Computed values

Within LDA on r2SCAN+rVV10 geometries, an isolated MgO(100) slab of 7 cation planes built from the B1 (Fm-3m) phase (p(3×3), clean surfaces, 1 Sr on Mg sites per 79 Å², dopants one cation layer below the surface) (remark: the same calculation in r2SCAN+rVV10 missed its lab check) is found to have a Sr dopant segregation energy from the center of the film (negative favors segregation) of -0.111 eV per Sr. a free-standing (001) slab of antipolar orthorhombic (Pbca) ZrO2 with 6 cation layers (10.1 × 5.3 × 5.1 Å cell setting, bare surfaces, 1 Zr replaced by Sr in the 2nd cation layer and 1 O removed from the slab per 53 Å² cell) was studied in PBEsol on r2SCAN+rVV10 geometries (remark: the same calculation in r2SCAN+rVV10 missed its lab check; includes a lasting rearrangement of the host; the doped film is only metastable with the dopants in the middle; includes a rearrangement of a face with the dopants in the middle), where its Sr dopant segregation energy from the center of the film (negative favors segregation) equals -1.102 eV per Sr. Within r2SCAN on r2SCAN+rVV10 geometries, a free-standing 6-cation-layer film of hexagonal P-3m1 La2O3 with (0001) faces (indexing cell 3.9 × 3.9 × 6.1 Å, 2×2 surface supercell, bare faces, 2 Sr-for-La and 1 O vacancy per 53 Å² cell, dopants in the second cation layer from the surface) (remark: the same calculation in r2SCAN+rVV10 missed its lab check) is found to have a Sr dopant segregation energy from the center of the film (negative favors segregation) of -0.002 eV per Sr.